Compound & Case & Functional & Remark & Result \\
\hline
MoOCl₄ adsorbed on TiN(111) with a full monolayer of O at the next N lattice sites and 1/3 ML H bonded to the O & adsorbed as the whole molecule, 1.08 per square nanometre & rev-vdW-DF2 & an idealized termination; a bond of the surface opens & closest bonding distance of adsorbate O to surface Ti 1.97 Å \\
a-SiO₂ with an OH site density of 4.1 sites/nm² & BCl3 adsorbed, 1.45 nm² periodic slab, gas held at 10 Pa & transition-state theory on HSE06-D3(BJ)//r2SCAN+rVV10 & not checked against measurements; one patch of a glass that a learned potential made; the slab has a lower form & log10 θ_mol,eq (fractional, non-reactive) at 250 °C -5.1 \\
amorphous In-Ga-Zn oxide (In:Ga:Zn = 4:2:3) & O atom (bonded to 2 In and 1 Ga at 1.86 to 2.10 Å), defect-free, quenched sample 3 & r2SCAN & such values missed their lab check; a learned potential made the glass & oxygen-17 quadrupolar coupling C_Q 6.33 MHz; EFG asymmetry parameter η 0.12 \\
cluster of 5 Cu atoms on the bare (010) surface of α-MoO₃ & no reaction with the surface & rev-vdW-DF2 & the same calculation in r2SCAN+rVV10 missed its lab check; may include a change of the surface itself; an atom lies within the surface & energy of the heaped or upright form less the flat-lying form 0.08 eV \\
amorphous Si₃N₄ with 4.3 NH₂ and 4.3 NH per 100 Å² of surface & (cyclopentadienyl)tris(dimethylamido)hafnium adsorbed on a full inhibitor layer of acetylacetone (enol) (bound by Hacac + NH2* → C5H7O2* + NH3; 3.4 per nm²), less one molecule per cell,, lateral cell area: 1.16 nm² & transition-state theory on HSE06-D3(BJ)//r2SCAN+rVV10 & not checked against measurements; one patch of a glass that a learned potential made; the slab has a lower form; with estimated vibrations & Arrhenius parameter Ea of molecular desorption at 250 °C 0.77 eV; log10[k_des,mol (s⁻¹)] at 150 °C 9.9; log10[k_des,mol (s⁻¹)] at 250 °C 11.7; log10[k_des,mol (s⁻¹)] at 350 °C 12.9 \\
adsorbate-free Mo(110) & C atom (in C2H5; bonded to 3 H and C, and to Mo of the surface) of reacted AlEt3 (split into C4H10Al (on Mo) and C2H5 (on Mo)), coverage = 0.89/nm2 & PBEsol ΔSCF on r2SCAN+rVV10 geometries & not checked against measurements; other products may be lower & core-level C 1s binding-energy shift (relative to C bonded to 3 H and C in gaseous AlEt3, after adding the adsorbate-free surface's work function) -0.39 eV \\
gaseous RuH(acac)2Cl(CO) & acac: acetylacetonate & ωB97X-D3(BJ) & a species has a lower, rearranged form & dipole moment 5.77 D \\
bare (0001) surface of α-Al₂O₃ & C atom (bonded to 3 F and C) of intact adsorbed CF3COOH, coverage = 0.73/nm2 & HSE06 ΔSCF on r2SCAN+rVV10 geometries & not checked against measurements; at best metastable, as a reacted form is lower; a bond of the surface opens; less sure, as electrons probably drifted into a level that the hole pulls down & C 1s core-level shift with respect to C bound to 3 F and another C in gaseous CF₃COOH -1.47 eV \\